Calculated properties

Calculations on the reaction O-H* + Ru(acac)3 → O-Ru(acac)2* + Hacac (Ru(acac)3 = tris(acetylacetonato)ruthenium) on amorphous TiO2 with 4.1 OH per nm² (1.46 nm² cell) with r2SCAN+rVV10 (remark: one patch of a glass that a learned potential made; the saddle covers only part of the step) yield a transition-state Bader charge of the reacting H atom of 0.63 e and a transition-state Bader charge of the reacting Ru atom of 1.66 e.